First-principles data

Formula	Case	Functional	Remark	Ga 1s XPS binding energy shift (initial-state approximation) referenced to the mean of all Ga sites in the defect-free film [eV]	Initial-state Ga 1s core-level shift (CLS) from the same atom's binding energy in the pristine structure [eV]
amorphous In-Ga oxide (In:Ga = 1:5)	Ga atom (bonded to 5 O; 3.77 Å from the defect) at interstitial H (charge +1; as a hydroxyl; nearest metals Ga at 2.3 Å, Ga at 2.6 Å, Ga at 2.8 Å, Ga at 2.8 Å and Ga at 2.8 Å)	DFT-r2SCAN	not checked against measurements; a learned potential made the glass; without the cell's charged background, about 0.2 eV higher per unit of positive charge; with the core hole its sign may differ	0.04	0.05